Computed values

r2SCAN gives Cd2HfSnO6 in R3 (+3% biaxial strain in the (0001) plane) a lowest zone-center optical phonon frequency (negative if imaginary) of 71.08 1/cm, a one-third of the trace of the high-frequency dielectric tensor of 4.626, a directionally averaged long-wavelength refractive index of 2.151 and an extraordinary minus ordinary refractive index of -0.096. HSEsol predicts that tetragonal Al2Co3Nb in P4/mmm has a C33 of 388.6 GPa, a C44 of 148.9 GPa, an isotropic Poisson ratio (VRH) of 0.254, a polycrystalline longitudinal sound velocity of 7.266 km s⁻¹, a shear sound speed (polycrystalline) of 4.173 km s⁻¹ and a Debye temperature (elastic) of 608.1 K. r²SCAN+rVV10 predicts that hexagonal Ca3Sr3As4P2 in P-62m has a direction-averaged hole mass m_h (harmonic mean) of 0.531 mₑ and a mixing energy relative to Ca3As2P and Sr3As2P in the P-62m structure of 11.58 meV/atom. Stillinger-Weber (force field) predicts that trigonal ZnS in P3m1 (+2% biaxial (10-10) strain at constant perpendicular cell length) has a lowest zone-center optical phonon frequency (negative if imaginary) of 24.29 1/cm. PBEsol predicts that Nb4V2CuAu3 in Amm2 (remark: doubtful: it relaxed to a cell whose proportions differ from the given one's by over 8%) has a mean atomic volume of 15.9 Å³ per atom. MACE-MPA-0+D3(BJ) (machine-learned potential) predicts that monoclinic Sc3SbGa4O12 in P2 has a Debye temperature (elastic) of 468.8 K. LDA gives orthorhombic ZnCu2CdBa in F222 a near-Fermi-level density of states (DOS, window half-width ≈ 0.4 eV) of 0.504 states/eV per atom. PBEsol gives Ba2PbSrO4 in P4/mmm a one-third of the trace of the high-frequency dielectric tensor of 6.155 and a directionally averaged long-wavelength refractive index of 2.481. MACE-MPA-0+D3(BJ) (machine-learned potential) predicts that monoclinic SrOCl in C2/m has a lowest zone-center optical phonon frequency (negative if imaginary) of 97.37 1/cm. PBEsol predicts that tetragonal SnZn2Mg3 in P4/mmm has a mean atomic volume of 19.4 Å³ per atom. r2SCAN predicts that Ta3Nb2W in Cmmm has a near-Fermi-level density of states (DOS, window half-width ≈ 0.4 eV) of 1.141 states/eV per atom, a Γ-point frequency of the computational cell's topmost phonon branch of 207.5 1/cm and a mixing energy relative to Nb5W and Ta5W in the Cmmm structure of -3.865 meV/atom. PBEsol gives cubic RhHfLiGe in F-43m an isotropic shear modulus μ (Hill approximation) of 72.48 GPa, a Hill-averaged Young's modulus of 188.0 GPa, a C11 of 209.5 GPa, a C12 of 126.8 GPa and a C44 of 105.5 GPa. HSE06 predicts that tetragonal In2AuAg3Ca2 in P-4m2 has a mean atomic volume of 21.9 Å³ per atom. HSE06 predicts that cubic CuPdYMg in F-43m (remark: doubtful: it includes the strain energy of another functional's geometry) has a heat of formation of -0.56 eV atom⁻¹. TASK predicts that orthorhombic Sn2CuAu2Co in Immm (-1.5% [100] uniaxial strain) (remark: not the ground state; doubtful: the run may have ended in a false, metastable or unconverged electronic or spin state) has a net magnetic moment μ of 0.26 μB/atom. HSE06 predicts that rhombohedral RhNaTe2 in R-3m has a calculated E_g^dir of 1.343 eV and a direction-averaged hole mass m_h (harmonic mean) of 0.466 mₑ. When HgTe (F-43m) is measured, the formation enthalpy is -33.89 kJ/mol. rVV10 gives orthorhombic HgTe in Pnma a heat of formation of -0.05 eV atom⁻¹. PBEsol predicts that orthorhombic SnAuSb2 in Cmmm has a near-Fermi-level density of states (DOS, window half-width ≈ 0.2 eV) of 0.459 states/eV per atom and an avg. Fermi velocity v_F of 9.368 10⁵ m/s. r2SCAN predicts that SrPbSO6 in P312 has a static dielectric constant κ of 14.6. vdW-DF3-opt2 predicts that BiSbTe2Br2 in Pm has a mixing energy relative to SbTeBr and BiTeBr in the P21/m structure of 0.133 meV/atom. r2SCAN predicts that rhombohedral SnSrSc2O6 in R3 (remark: without LO-TO splitting) has a highest phonon wavenumber at q = 0 (without LO–TO splitting) of 682 1/cm. HSE06 predicts that tetragonal Ag2BaSi2 in I4/mmm has a lowest zone-center optical phonon frequency (negative if imaginary) of 72.53 1/cm. r2SCAN gives rhombohedral HfSnO3 in R3m (remark: without LO-TO splitting) a highest phonon wavenumber at q = 0 (without LO–TO splitting) of 598 1/cm. r²SCAN+D4 predicts that orthorhombic In4Ga2P3Bi3 in Pmm2 has a heat of formation of -0.13 eV atom⁻¹.